amorphous phase of InGaZnO4 (3 K/ps quench), Ga atom (neighbours O at 1.82, 1.85 and 1.85 Å; H at 1.66 Å; nearest metal Zn at 3.02 Å; 1.66 Å from the defect) at an O vacancy holding two H (charge +2; as one H on metal and a hydroxyl; the missing O was bonded to 1 In, 1 Ga and 1 Zn; nearest metals In at 2.0 Å, Ga at 2.0 Å, Zn at 2.5 Å, Zn at 2.9 Å and Ga at 2.9 Å) by LAK on r²SCAN geometries (remark: such values missed their lab check; a learned potential made the glass; the sign means little, as η is near 1) => quadrupole coupling C_Q of ⁷¹Ga 7.6 MHz, field-gradient asymmetry η 0.97